Calculated properties

Task: estimate the r2SCAN meta-GGA result for ordered Hg$_{0.2}$Zn$_{0.8}$Te$_{0.2}$Se$_{0.8}$ (No. 44).
Answer: E$_b$ (hydrogenic donor) 8.9 meV, effective donor Bohr radius a$_D$ 65.9 Å and static permittivity ε$_s$ in the screened Coulomb potential of a point charge 12.3

Task: estimate the r2SCAN meta-GGA result for Ge1 S4 Zn2 (No. 82).
Answer: E$_b$ (hydrogenic donor) 51.4 meV, effective donor Bohr radius a$_D$ 16.0 Å and static permittivity ε$_s$ in the screened Coulomb potential of a point charge 8.8

Task: estimate the r2SCAN meta-GGA result for Al1 Ge1 O5 Y1 (No. 55).
Answer: E$_b$ (hydrogenic donor) 60.1 meV, effective donor Bohr radius a$_D$ 10.9 Å and static permittivity ε$_s$ in the screened Coulomb potential of a point charge 10.9

Task: estimate the r²SCAN+rVV10 result for Cd3Zn2Se4S (Imm2).
Answer: E$_b$ (hydrogenic donor) 18.2 meV, effective donor Bohr radius a$_D$ 41.2 Å and static permittivity ε$_s$ in the screened Coulomb potential of a point charge 9.6

Q: What does r2SCAN meta-GGA give for In3AlN4 (Pmn21)?
A: The E$_b$ (hydrogenic donor) is 13.5 meV, the effective donor Bohr radius a$_D$ is 46.8 Å and the static permittivity ε$_s$ in the screened Coulomb potential of a point charge is 11.4.

Q: What does r²SCAN+rVV10 give for Sc2Se2S (Fddd)?
A: The E$_b$ (hydrogenic donor) is 19.5 meV, the effective donor Bohr radius a$_D$ is 17.5 Å and the static permittivity ε$_s$ in the screened Coulomb potential of a point charge is 20.4.

Task: estimate the r2SCAN meta-GGA result for BaGe4O9 (P321).
Answer: E$_b$ (hydrogenic donor) 70.8 meV, effective donor Bohr radius a$_D$ 10.0 Å and static permittivity ε$_s$ in the screened Coulomb potential of a point charge 10.5

Q: What does r²SCAN+rVV10 give for Rb1 S3 Y1 Zn1 (No. 63)?
A: The E$_b$ (hydrogenic donor) is 164.03 meV, the effective donor Bohr radius a$_D$ is 4.9 Å and the static permittivity ε$_s$ in the screened Coulomb potential of a point charge is 9.6.

Task: estimate the r²SCAN+rVV10 result for B1 Se3 Tl1 (No. 9).
Answer: E$_b$ (hydrogenic donor) 18.1 meV, effective donor Bohr radius a$_D$ 21.1 Å and static permittivity ε$_s$ in the screened Coulomb potential of a point charge 19.3

Task: estimate the r2SCAN meta-GGA result for CaMgS2 (R-3m).
Answer: E$_b$ (hydrogenic donor) 57.0 meV, effective donor Bohr radius a$_D$ 9.8 Å and static permittivity ε$_s$ in the screened Coulomb potential of a point charge 12.7

Task: estimate the r²SCAN+rVV10 result for Be3 Se4 Zn1 (No. 121).
Answer: E$_b$ (hydrogenic donor) 105.8 meV, effective donor Bohr radius a$_D$ 8.3 Å and static permittivity ε$_s$ in the screened Coulomb potential of a point charge 8.1

Task: estimate the r2SCAN meta-GGA result for CuScS2 (P3m1).
Answer: E$_b$ (hydrogenic donor) 49.1 meV, effective donor Bohr radius a$_D$ 8.1 Å and static permittivity ε$_s$ in the screened Coulomb potential of a point charge 17.6